DFT results

When SnNi2As (space group No. 59) (spin-orbit: if heavy) is calculated with Ziman's formula (on r²SCAN's electron-phonon coupling, with PBEsol's spin-orbit correction), the rise of the phonon-limited resistivity with temperature at 300 K in r2SCAN, with any correction for spin-orbit coupling is 0.355 % per K. We ran Ziman's formula (on r²SCAN's electron-phonon coupling, with PBEsol's spin-orbit correction) on AuPd6Sb (space group No. 225) (spin-orbit: if heavy) and found that its rise of the phonon-limited resistivity with temperature at 300 K in r2SCAN, with any correction for spin-orbit coupling is 0.346 % per K. We ran Ziman's formula (on r²SCAN's electron-phonon coupling, with PBEsol's spin-orbit correction) on HfScN2 (space group No. 123) (spin-orbit: if heavy) and found that its rise of the phonon-limited resistivity with temperature at 300 K in r2SCAN, with any correction for spin-orbit coupling is 0.471 % per K. When AgPtMg2 (space group No. 225) (spin-orbit: if heavy) is calculated with Ziman's formula (on r²SCAN's electron-phonon coupling, with PBEsol's spin-orbit correction), the rise of the phonon-limited resistivity with temperature at 300 K in r2SCAN, with any correction for spin-orbit coupling is 0.352 % per K. We ran Ziman's formula (on r²SCAN's electron-phonon coupling, with PBEsol's spin-orbit correction) on NbTaC2 (space group No. 166) (spin-orbit: if heavy) and found that its rise of the phonon-limited resistivity with temperature at 300 K in r2SCAN, with any correction for spin-orbit coupling is 0.398 % per K. When Hf2CN (space group No. 123) is calculated with Ziman's formula (on r²SCAN's electron-phonon coupling, with PBEsol's spin-orbit correction), the rise of the phonon-limited resistivity with temperature at 300 K in r2SCAN, with any correction for spin-orbit coupling is 0.450 % per K. When BeZnCu2Te4 (space group No. 121) (spin-orbit: if heavy) is calculated with Ziman's formula (on r²SCAN's electron-phonon coupling, with PBEsol's spin-orbit correction), the rise of the phonon-limited resistivity with temperature at 300 K in r2SCAN, with any correction for spin-orbit coupling is 0.357 % per K. When ZrSrSb (space group No. 129) (spin-orbit: if heavy) is calculated with Ziman's formula (on r²SCAN's electron-phonon coupling, with PBEsol's spin-orbit correction), the rise of the phonon-limited resistivity with temperature at 300 K in r2SCAN, with any correction for spin-orbit coupling is 0.355 % per K. When W3Si2 (space group No. 139) (spin-orbit: if heavy) is calculated with Ziman's formula (on r²SCAN's electron-phonon coupling, with PBEsol's spin-orbit correction), the rise of the phonon-limited resistivity with temperature at 300 K in r2SCAN, with any correction for spin-orbit coupling is 0.378 % per K. When PtAuTe2 (space group R3m) (spin-orbit: if heavy) is calculated with Ziman's formula (on r²SCAN's electron-phonon coupling, with PBEsol's spin-orbit correction), the rise of the phonon-limited resistivity with temperature at 300 K in r2SCAN, with any correction for spin-orbit coupling is 0.345 % per K. When KBaCu2Sb2 (space group P4mm) is calculated with Ziman's formula (on r²SCAN's electron-phonon coupling, with PBEsol's spin-orbit correction), the rise of the phonon-limited resistivity with temperature at 300 K in r2SCAN, with any correction for spin-orbit coupling is 0.342 % per K. We ran Ziman's formula (on r²SCAN's electron-phonon coupling, with PBEsol's spin-orbit correction) on Y5Sb4Se (space group No. 87) (spin-orbit: if heavy) and found that its rise of the phonon-limited resistivity with temperature at 300 K in r2SCAN, with any correction for spin-orbit coupling is 0.357 % per K. When BiSc3As2 (space group No. 164) (spin-orbit: if heavy) is calculated with Ziman's formula (on r²SCAN's electron-phonon coupling, with PBEsol's spin-orbit correction), the rise of the phonon-limited resistivity with temperature at 300 K in r2SCAN, with any correction for spin-orbit coupling is 0.372 % per K. We ran Ziman's formula (on r²SCAN's electron-phonon coupling, with PBEsol's spin-orbit correction) on Pt2SbTe2 (space group No. 194) (spin-orbit: if heavy) and found that its rise of the phonon-limited resistivity with temperature at 300 K in r2SCAN, with any correction for spin-orbit coupling is 0.348 % per K. When TiHf2B6 (space group No. 191) (spin-orbit: if heavy) is calculated with Ziman's formula (on r²SCAN's electron-phonon coupling, with PBEsol's spin-orbit correction), the rise of the phonon-limited resistivity with temperature at 300 K in r2SCAN, with any correction for spin-orbit coupling is 0.522 % per K. We ran Ziman's formula (on r²SCAN's electron-phonon coupling, with PBEsol's spin-orbit correction) on ZrTa2B6 (space group P6/mmm) (spin-orbit: if heavy) and found that its rise of the phonon-limited resistivity with temperature at 300 K in r2SCAN, with any correction for spin-orbit coupling is 0.462 % per K. We ran Ziman's formula (on r²SCAN's electron-phonon coupling, with PBEsol's spin-orbit correction) on ScHf2N3 (space group I4/mmm) (spin-orbit: if heavy) and found that its rise of the phonon-limited resistivity with temperature at 300 K in r2SCAN, with any correction for spin-orbit coupling is 0.445 % per K. We ran Ziman's formula (on r²SCAN's electron-phonon coupling, with PBEsol's spin-orbit correction) on Os3Ti2Sc (space group No. 123) (spin-orbit: if heavy) and found that its rise of the phonon-limited resistivity with temperature at 300 K in r2SCAN, with any correction for spin-orbit coupling is 0.381 % per K. When Sn3Ti5O (space group No. 193) (spin-orbit: if heavy) is calculated with Ziman's formula (on r²SCAN's electron-phonon coupling, with PBEsol's spin-orbit correction), the rise of the phonon-limited resistivity with temperature at 300 K in r2SCAN, with any correction for spin-orbit coupling is 0.378 % per K. When Ta4C3 (space group No. 194) (spin-orbit: if heavy) is calculated with Ziman's formula (on r²SCAN's electron-phonon coupling, with PBEsol's spin-orbit correction), the rise of the phonon-limited resistivity with temperature at 300 K in r2SCAN, with any correction for spin-orbit coupling is 0.426 % per K. We ran Ziman's formula (on r²SCAN's electron-phonon coupling, with PBEsol's spin-orbit correction) on Al5ZrHfSi (space group No. 51) and found that its rise of the phonon-limited resistivity with temperature at 300 K in r2SCAN, with any correction for spin-orbit coupling is 0.383 % per K. We ran Ziman's formula (on r²SCAN's electron-phonon coupling, with PBEsol's spin-orbit correction) on AlPt2 (space group No. 225) (spin-orbit: if heavy) and found that its rise of the phonon-limited resistivity with temperature at 300 K in r2SCAN, with any correction for spin-orbit coupling is 0.358 % per K. When Pt3RhW2 (space group No. 25) (spin-orbit: if heavy) is calculated with Ziman's formula (on r²SCAN's electron-phonon coupling, with PBEsol's spin-orbit correction), the rise of the phonon-limited resistivity with temperature at 300 K in r2SCAN, with any correction for spin-orbit coupling is 0.357 % per K. When Co2CuTe4 (space group No. 227) (spin-orbit: if heavy) is calculated with Ziman's formula (on r²SCAN's electron-phonon coupling, with PBEsol's spin-orbit correction), the rise of the phonon-limited resistivity with temperature at 300 K in r2SCAN, with any correction for spin-orbit coupling is 0.362 % per K. We ran Ziman's formula (on r²SCAN's electron-phonon coupling, with PBEsol's spin-orbit correction) on Sn3Sc5O (space group No. 193) (spin-orbit: if heavy) and found that its rise of the phonon-limited resistivity with temperature at 300 K in r2SCAN, with any correction for spin-orbit coupling is 0.371 % per K. We ran Ziman's formula (on r²SCAN's electron-phonon coupling, with PBEsol's spin-orbit correction) on Al7Ir8Mg (space group No. 123) and found that its rise of the phonon-limited resistivity with temperature at 300 K in r2SCAN, with any correction for spin-orbit coupling is 0.404 % per K. We ran Ziman's formula (on r²SCAN's electron-phonon coupling, with PBEsol's spin-orbit correction) on D03 WTa3 (space group No. 225) and found that its rise of the phonon-limited resistivity with temperature at 300 K in r2SCAN, with any correction for spin-orbit coupling is 0.355 % per K. We ran Ziman's formula (on r²SCAN's electron-phonon coupling, with PBEsol's spin-orbit correction) on LiAg6Au (space group P4/mmm) (spin-orbit: if heavy) and found that its rise of the phonon-limited resistivity with temperature at 300 K in r2SCAN, with any correction for spin-orbit coupling is 0.353 % per K. We ran Ziman's formula (on r²SCAN's electron-phonon coupling, with PBEsol's spin-orbit correction) on ReB2-type WB2 (space group P63/mmc) (spin-orbit: if heavy) and found that its rise of the phonon-limited resistivity with temperature at 300 K in r2SCAN, with any correction for spin-orbit coupling is 0.469 % per K. When fluorite-type PtSn2 (space group Fm-3m) (spin-orbit: if heavy) is calculated with Ziman's formula (on r²SCAN's electron-phonon coupling, with PBEsol's spin-orbit correction), the rise of the phonon-limited resistivity with temperature at 300 K in r2SCAN, with any correction for spin-orbit coupling is 0.344 % per K. When Ta3C2N (space group No. 166) (spin-orbit: if heavy) is calculated with Ziman's formula (on r²SCAN's electron-phonon coupling, with PBEsol's spin-orbit correction), the rise of the phonon-limited resistivity with temperature at 300 K in r2SCAN, with any correction for spin-orbit coupling is 0.415 % per K. We ran Ziman's formula (on r²SCAN's electron-phonon coupling, with PBEsol's spin-orbit correction) on Li2PdPt (space group P-6m2) (spin-orbit: if heavy) and found that its rise of the phonon-limited resistivity with temperature at 300 K in r2SCAN, with any correction for spin-orbit coupling is 0.365 % per K.